First-principles data

r²SCAN+rVV10 predicts that tetragonal thallium monosulfide [I4/mcm] has a magnetic moment of 0.00 μB per atom. DFT-PBE gives DyMg₈ [P3̄m1] (remark: 4f moments left out) a magnetic moment of 0.00 μB per atom. DFT-r2SCAN gives BaXeF₈ [I4̄] a magnetic moment of 0.00 μB per atom. DFT-r2SCAN gives CoHfF₆ [Fm3̄m] a magnetic moment of 0.00 μB per atom. DFT-PBE gives SrCaPt [F4̄3m] a magnetic moment of 0.00 μB per atom. r²SCAN+rVV10 gives K₂Ti₆O₁₂S [C2/m] a magnetic moment of 0.00 μB per atom. DFT-r2SCAN gives Na₂HgO₂ [Fddd] a magnetic moment of 0.00 μB per atom. r²SCAN+D4 predicts that CuTe2Cl [P21/c] has a magnetic moment of 0.00 μB per atom. r²SCAN+rVV10 predicts that KC4Bi2 [P21/m] has a magnetic moment of 0.00 μB per atom. DFT-r2SCAN gives Pb₂MgWO₆ (lead magnesium tungstate) [R3] a magnetic moment of 0.00 μB per atom. DFT-PBE predicts that PbBi₂Se₄ [R3̄m] has a magnetic moment of 0.00 μB per atom. r²SCAN+rVV10 predicts that La₂Ru₂I [P6̄m2] (remark: the magnetic order is undecided) has a magnetic moment of 0.26 μB per atom. DFT-r2SCAN predicts that RaMn₃O₆ [Cmcm] has a magnetic moment of 0.00 μB per atom. r²SCAN+rVV10 gives Cs₂MnF₆ (cesium hexafluoromanganate(IV)) [Fm3̄m] (remark: the magnetic order is undecided) a magnetic moment of 0.33 μB per atom. r²SCAN+D4 predicts that Bi₄GeTe₇ [P3̄m1] has a magnetic moment of 0.00 μB per atom. r²SCAN+rVV10 gives Cs₂PdC₂ [P3̄m1] a magnetic moment of 0.00 μB per atom.